Compound & Symmetry & Case & Method & Maximum power factor divided by relaxation time at 300 K [×10¹⁰ W/(m K² s)] & Maximum power factor divided by relaxation time at 600 K [×10¹⁰ W/(m K² s)] & Maximum power factor divided by relaxation time at 900 K [×10¹⁰ W/(m K² s)] \\
\hline
RbNbB2O6 & Pmn21 & holes & HSE06+SOC & 20 & 34 & 41 \\